compound  symmetry  system  theory  remark  result
clean W(110) surface after uptake of 14.2 F atoms/nm²  -  0.85 nm^2 surface supercell  r2SCAN+rVV10  -  number of broken back bonds in the cell 0.0
Rh_W defect in a free-standing 2H-WSe2 monolayer  -  -  DFT-HSE06  such values missed their lab check  transition level above valence band (+2/+1) -0.33 eV; transition level below conduction band (+2/+1) 2.41 eV; transition level relative to the vacuum level (+2/+1) -5.81 eV; transition level above valence band (+1/0) 0.61 eV; transition level below conduction band (+1/0) 1.46 eV; transition level relative to the vacuum level (+1/0) -4.86 eV
wurtzite GaN  P63mc  lanthanum at the gallium position, charge state q = 0  DFT-r2SCAN  -  on-site force constant of La (softest direction) 16.9 eV/Å²; on-site force constant of La (intermediate direction) 17.6 eV/Å²; on-site force constant of La (stiffest direction) 17.6 eV/Å²
amorphous SiO2 with a surface OH density of 4.1 nm⁻²  -  band of the antisymmetric Si-O stretch of OH bonded to Si (mixed with the bend of OH bonded to Si; motion of the slab's own bonds; one mode per cell) at the reacting site before the step O-H* + SiMe3Cl → O-SiMe3* + HCl, supercell cross-section 1.5 nm²  r2SCAN+rVV10  not checked against measurements; one small patch, and a learned potential made the glass  infrared intensity (per cell, field normal to the surface) 39 km/mol
transition state of the gas-phase protolysis Cu(acac)2 + HI → Cu(acac)I + Hacac  -  doublet path; Hacac: acetylacetone (enol), acac: acetylacetonate  ωB97X-D3(BJ)  -  magnitude of the imaginary frequency 23 cm-1; total Hirshfeld charge on the first reactant's atoms 0.37 e; net spin population on the first reactant's atoms 1.00
isolated Cu⁰–Nb⁰ atom pair  -  most stable electronic state found, E = 0 for the dissociated atoms  scalar-relativistic Hartree-Fock  not checked against measurements  interaction energy (2.2 Å apart) 1.033 eV
second intermediate in the aqueous cleavage of the Ge-Si bond of Ge(SiH3)(OH)2-SiH3 (a cluster model of SiGe) by F⁻  -  1 further explicit water, etchant at 1 mol/L, associative path; at this point: with the bond broken and a new group on the center  B3LYP-D4/C-PCM  -  Ge-Si distance (bond to the leaving group) 4.563 Å; Ge-F distance (new bond) 1.805 Å; angle between the new bond and the bond to the leaving group 78 degrees
reaction Mo((CH3)3CN)2(N(CH3)2)2* → Mo((CH3)3CN)2(N(CH3)2)* + N(CH3)2* on Mo(110) precovered with 1.7 N(CH3)2 per nm²  -  cell cross-section 1.75 nm^2  harmonic transition-state theory on RPBE//rev-vdW-DF2  may be too fast, as any rise to the separated fragments isn't counted; the reactant is unbound in this method, so this means little  log10 of the forward rate constant in s⁻¹ (200 °C) 8.4; log10 of the forward rate constant in s⁻¹ (300 °C) 9.2; log10 of the forward rate constant in s⁻¹ (400 °C) 9.9
ZrClBr + Br⁻ channel of DEA to gaseous ZrClBr2  -  -  PBE0-D3(BJ)//ωB97X-D3(BJ)  not checked against measurements  thermochemical threshold energy at 0 K 1.29 eV
reaction CHOH* → CH* + OH* on Si-terminated MnP-type RhSi(011) (axes b < a < c)  -  -  optB88-vdW//rev-vdW-DF2  the same calculation in rev-vdW-DF2 missed its lab check  activation barrier from the adsorbed reactant 0.49 eV
product complex of the gas-phase silylation Rh(C2H4)2(acac) + Si2H6 → Rh(C2H4)2(SiH3) + SiH3OC(CH3)(CHC(CH3)(O))  -  singlet; acac: acetylacetonate  ωB97X-D3(BJ)  -  entropy at 298 K and 1 bar relative to the separated reactants -170.6 J/(mol K); Rh-Si distance (additional bond between the two reactants) 2.23 Å; Rh-Si Mayer bond order (additional bond between the two reactants) 0.76; Rh-H distance (shorter additional bond between the two reactants) 1.66 Å; Rh-H Mayer bond order (shorter additional bond between the two reactants) 0.40; Rh-H distance (longer additional bond between the two reactants) 1.84 Å
[Y(NH2OH)(H2O)7]3+ (solvent: water)  -  square antiprismatic, singlet, ligand bound by 1 O on N, protonated at amine N; ligand, in any protonation state: hydroxylamine  ωB97M-V/SMD//B3LYP-D4 with 12 explicit outer waters  -  total intrinsic atomic orbital charge on the outer waters 0.67 e
the first transition state in the aqueous cleavage of the Si-N bond of Si(NH2)2(OH)-N(SiH3)2 (a cluster model of silicon nitride) by H3PO4  -  3 further explicit waters, etchant at 1 mol/L, associative path; at this point: Si-O forms  ωB97M-V/SMD//B3LYP-D4  -  Si-N Wiberg bond order (bond to the leaving group) 0.75; intrinsic atomic orbital charge on the central Si 1.79 e; intrinsic atomic orbital charge on the leaving N -1.34 e; Si-O Wiberg bond order (forming bond) 0.12
amorphous TiO2 with 4.1 OH per nm²  -  bis(ethylcyclopentadienyl)ruthenium adsorbed on a full inhibitor layer of pyridine (bound by pyridine + H* → C5H6N*; 1.4 per nm²), 1.46 nm² cell, gas at 10 Pa  transition-state theory on r2SCAN+rVV10  not checked against measurements; one patch of a glass that a learned potential made; the reference layer relaxed to a lower form; with estimated vibrations  log10 of the equilibrium fractional coverage by the intact molecule, ignoring reactions (250 °C) -5.8
A15 SnTa3  -  structure optimized with r2SCAN  PBEsol + Boltzmann transport with a constant mean free path  not checked against measurements  transverse orbital magnetoresistance Δρ/ρ (averaged over three axes, with field times mean free path at 100 T nm) 1.6 %; transverse orbital magnetoresistance Δρ/ρ (averaged over three axes, with field times mean free path at 1000 T nm) 49 %; longitudinal orbital magnetoresistance Δρ/ρ (averaged over three axes, with field times mean free path at 100 T nm) 0.63 %; longitudinal orbital magnetoresistance Δρ/ρ (averaged over three axes, with field times mean free path at 1000 T nm) 13 %
4H-CSi  -  phosphorus–vacancy pair moving on the silicon sublattice, path: the lowest for long-range travel within one plane, charge +1  DFT-r2SCAN  a change of spin could lower the barrier; a rival form or path lies close; not checked against measurements  lowest principal value of the saddle's elastic dipole less the ground state's orientation average (positive if it expands the crystal) 1.9 eV; middle principal value of the saddle's elastic dipole less the ground state's orientation average (positive if it expands the crystal) 20.8 eV; highest principal value of the saddle's elastic dipole less the ground state's orientation average (positive if it expands the crystal) 30.0 eV
hexagonal ZnO (P63mc) with Nb substituting for 6.25% of the Zn atoms (2.6×10²¹ cm⁻³)  -  periodic dopants in charge state q = 0, undoped lattice parameters from r2SCAN, w/o SOC  DFT-r2SCAN  not checked against measurements; the Fermi level is uncertain  Fermi level above the conduction band edge 1.697 eV
TaF⁻ formation by gas-phase elimination of atomic H from TaHF⁻  -  -  ωB97M-V//ωB97X-D3(BJ)  not checked against measurements  dissociation energy at 0 K 3.31 eV
surface reaction AlH3Br* + TiBr3* → TiHBr3* + AlH2Br* on the Al-terminated γ-TiAl(110) surface  -  -  RPBE//rev-vdW-DF2  this method puts whole depositions too far uphill; a bond is so stretched that an adsorbate may be little more than its pieces; may include the slab's own magnetism  reaction energy (each species adsorbed separately) -0.16 eV
interstitial O2 in an amorphous In–Ga–Zn oxide with atomic ratio In:Ga:Zn = 3:2:1  -  site: beside a void, form at q = 0: triplet O2, metal bonds: none on the first O, In at 2.58 Å on the second O  DFT-r2SCAN  a learned potential made the glass; not checked against measurements, and a related check on crystals missed; one site in one model  transition level below conduction band (0/-2) 0.27 eV; transition level below conduction band (0/-1) 0.45 eV; transition level below conduction band (-1/-2) 0.08 eV
InGaZnO4 (R3m) with Zr on 6.25% of the In sites (7.7×10²⁰ cm⁻³)  -  crystal with Ga and Zn in separate layers, periodic array of neutral dopants, at the undoped r2SCAN lattice, no spin-orbit coupling  LAK on r2SCAN geometries  the same calculation in HSE06 missed its lab check  optical effective mass along c (undoped host with as many electrons in rigid bands) 0.400 m_e; optical effective mass perpendicular to c (undoped host with as many electrons in rigid bands) 0.391 m_e
bare (0001) face of alpha-phase Al2O3  -  etch step CH3F(g) → CH3 (on 1 O) + F (on 1 Al) (CH3F breaking its C-F bond), 1.37 nm^2 surface supercell  transition-state theory on r2SCAN+rVV10  not checked against measurements  log10 of the rate of crossing the barrier in s⁻¹ (from the gas at 1 Torr, per free site, 250 °C) 0.6; log10 of the rate of crossing the barrier in s⁻¹ (from the gas at 1 Torr, per free site, 600 °C) 1.4; log10 of the rate constant of crossing the barrier in s⁻¹ (from the adsorbed state, 25 °C) -6.2; log10 of the rate constant of crossing the barrier in s⁻¹ (from the adsorbed state, 250 °C) 1.9; log10 of the rate constant of crossing the barrier in s⁻¹ (from the adsorbed state, 600 °C) 6.3
solid Ti(C6H6NO)2(NMe2)2 (C6H6NO has SMILES Cc1cccc([O-])n1)  -  molecular crystal in the P-1 structure, primitive cell of 2 formula units  rev-vdW-DF2  this method missed its lab check on differences between like compounds; this functional's sublimation energies depend on the pseudopotentials  static sublimation energy (no vibrations) 127.7 kJ/mol; sublimation enthalpy at 298 K (estimated as the static energy minus 2RT) 122.7 kJ/mol; energy to separate the crystal into unrelaxed molecules 135.2 kJ/mol; energy change of a free molecule on relaxing from its shape in the crystal -7.5 kJ/mol
β-Ga2O3  C2/m  copper at the gallium position, charge +1, spin 3/2, on the Ga site with 6 O at a mean 2.00 Å, about Cs symmetry, nucleus: Cu with 6 O at 1.94 to 2.03 Å, part of the defect and with the most spin  r2SCAN on HSE06 geometries  transition-metal guests' couplings missed their lab check; the orbital term is left out, and may be large  axial ⁶³Cu hyperfine coupling b (A∥ = a + 2b) -7.57 MHz